Simulation summary

## amorphous Ga-Zn oxide (Ga:Zn = 1:1), Zn atom (neighbours O at 1.98, 1.99, 2.04 and 2.07 Å; nearest metal Ga at 2.87 Å; 4.38 Å from the defect) at an O vacancy holding one H (charge 0; as H on metal; the missing O was bonded to 2 Ga and 2 Zn; nearest metals Ga at 1.8 Å, Ga at 1.8 Å, Zn at 2.3 Å, Zn at 2.3 Å and Zn at 3.5 Å)
LAK on r2SCAN geometries results
remark: a learned potential made the glass; this form is never the stable one in HSE06
s-channel spin population in the atom's projector augmented-wave sphere: 0.003 electrons
l = 1 projected spin population in the atom's PAW augmentation sphere: 0.000 electrons
on-site d spin population (PAW sphere): 0.001 electrons

## Au_S defect in a free-standing 1T-SnS2 monolayer
r2SCAN+rVV10 results
remark: such values missed their lab check
(+1/0) CTL above the VBM: 1.59 eV
(+1/0) CTL below the CBM: 0.37 eV
Fermi-level position of the +1/0 charge-state transition, with the vacuum level as zero: -5.53 eV